First-principles data

When a neutral Cu vacancy in Cl2 Cu1 Ga1 I2 (P1, no. 1) (36-atom cell) is calculated with DFT (r2SCAN), the avg. 1NN radial relaxation around the defect (+ outward, − inward) is 0.075 Å and the maximum host-atom displacement is 0.297 Å. When neutral antisite Li on the Ca sublattice in Ca1 Cl3 Li1 (R3c, no. 161) (40-atom cell) is calculated with DFT (r2SCAN), the avg. 1NN radial relaxation around the defect (+ outward, − inward) is -0.091 Å and the maximum host-atom displacement is 0.258 Å. When neutral antisite C on the N sublattice (site 2 of 3) in C3 N4 Zr8 (C2/m, no. 12) (30-atom cell) is calculated with DFT (r2SCAN), the avg. 1NN radial relaxation around the defect (+ outward, − inward) is 0.007 Å and the maximum host-atom displacement is 0.014 Å. We ran DFT (r2SCAN) on a neutral In vacancy in Heusler TiCu2In (Fm-3m, no. 225) (32-atom cell) and found that its avg. 1NN radial relaxation around the defect (+ outward, − inward) is -0.362 Å and its maximum host-atom displacement is 0.362 Å. We ran hybrid DFT (HSE06) on a neutral O vacancy (site 2 of 3) in Hf2 O6 Pb1 Sr1 (Imm2, no. 44) (30-atom cell) and found that its avg. 1NN radial relaxation around the defect (+ outward, − inward) is 0.049 Å and its maximum host-atom displacement is 0.668 Å. We ran DFT (r2SCAN) on a neutral Ge vacancy (next to 2 Ge, 1 Mo and 5 Pt) in Ge3 Mo1 Pt2 (Pmc21, no. 26) (24-atom cell) and found that its avg. 1NN radial relaxation around the defect (+ outward, − inward) is -0.031 Å and its maximum host-atom displacement is 0.097 Å. When a neutral Cu-on-As antisite (next to 3 Cu) in Sr2NiCuAs2 (P-6m2) (24-atom cell) is calculated with DFT (r2SCAN), the avg. 1NN radial relaxation around the defect (+ outward, − inward) is 0.054 Å and the maximum host-atom displacement is 0.054 Å. We ran DFT (r2SCAN) on neutral antisite Ir on the Ta sublattice in Ir5 Ta1 (Cmmm, no. 65) (36-atom cell) and found that its avg. 1NN radial relaxation around the defect (+ outward, − inward) is -0.005 Å and its maximum host-atom displacement is 0.035 Å. We ran hybrid DFT (HSE06) on neutral antisite Mn on the Zn sublattice (6-fold site) in Mn1 O6 W1 Zn2 (R3, no. 146) (40-atom cell) (remark: not the ground state) and found that its avg. 1NN radial relaxation around the defect (+ outward, − inward) is 0.039 Å and its maximum host-atom displacement is 0.077 Å. When neutral antisite Mg on the Cd sublattice (site 1 of 2) in ordered Mg0.375Cd0.375Zn0.25O (Amm2, no. 38) (32-atom cell) is calculated with DFT (PBEsol), the avg. 1NN radial relaxation around the defect (+ outward, − inward) is -0.111 Å and the maximum host-atom displacement is 0.141 Å. When a neutral Ge vacancy (next to 1 Ge and 4 Ru) in Ge4 La2 Rh1 Ru3 (P-4m2, no. 115) (30-atom cell) is calculated with DFT (r2SCAN), the avg. 1NN radial relaxation around the defect (+ outward, − inward) is -0.146 Å and the maximum host-atom displacement is 0.205 Å. We ran DFT (PBEsol) on a neutral Si vacancy (site 2 of 3) in Ge1 Nb1 Si3 Ti3 (Pm, no. 6) (32-atom cell) and found that its avg. 1NN radial relaxation around the defect (+ outward, − inward) is -0.028 Å and its maximum host-atom displacement is 0.109 Å. We ran DFT (r2SCAN) on a neutral S-on-Se antisite in HfSn3S6Se2 (C2/m) (24-atom cell) and found that its avg. 1NN radial relaxation around the defect (+ outward, − inward) is -0.021 Å and its maximum host-atom displacement is 0.150 Å. When neutral antisite Se on the Cu sublattice in Cu1 Mn1 Na1 Se2 (Cm, no. 8) (30-atom cell) is calculated with DFT (PBEsol), the avg. 1NN radial relaxation around the defect (+ outward, − inward) is 0.095 Å and the maximum host-atom displacement is 0.497 Å. When a neutral P vacancy (4-fold site) in Ca2MgPt7P3 (I-4m2) (26-atom cell) is calculated with DFT (r2SCAN), the avg. 1NN radial relaxation around the defect (+ outward, − inward) is -0.135 Å and the maximum host-atom displacement is 0.143 Å. We ran DFT (r2SCAN) on a neutral N vacancy (site 2 of 4) in ordered YSc0.75In0.25N2 (P2/m, no. 10) (32-atom cell) and found that its avg. 1NN radial relaxation around the defect (+ outward, − inward) is 0.075 Å and its maximum host-atom displacement is 0.132 Å.